Computed values

Within MACE-MPA-0 (machine-learned potential), Hg4Mg3S5Se2 (space group R3m, no. 160) is found to have an incompressibility of 48 GPa.
Ag2MgSiTe4 (space group I-42m, no. 121) was studied in DFT-PBEsol, where its incompressibility equals 46 GPa.
Within DFT-PBEsol, Mg3Pd4Ta (space group P4/mmm, no. 123) is found to have an incompressibility of 125 GPa.
Al3Ir2Mg (space group P4/mmm, no. 123) was studied in MACE-MPA-0 (machine-learned potential), where its incompressibility equals 122 GPa.
Within SevenNet-0+D3(BJ) (machine-learned potential), CaGeO8Sr5 (space group Immm, no. 71) is found to have an incompressibility of 95 GPa.
Within rVV10, Ge3S2Se4 (space group P3m1, no. 156) is found to have an incompressibility of 38 GPa.
Within DFT-PBEsol, AlBeInSe3Te (space group P1, no. 1) is found to have an incompressibility of 42 GPa.
AlGa2Y6Zn3 (space group Immm, no. 71) was studied in DFT-PBEsol, where its incompressibility equals 70 GPa.
HfN2Zn (space group I-42d, no. 122) was studied in DFT (LDA), where its incompressibility equals 166 GPa.
Within CHGNet 0.3.0 (machine-learned potential), CuMnO6Sr4 (space group C2/m, no. 12) is found to have an incompressibility of 91 GPa.
Within MACE-MPA-0+D3(BJ) (machine-learned potential), Cd3Mg2O6Zn (space group P1, no. 1) is found to have an incompressibility of 105 GPa.
Within PET-OMAD-S (machine-learned potential), Ga3O6Y (space group R3, no. 146) is found to have an incompressibility of 172 GPa.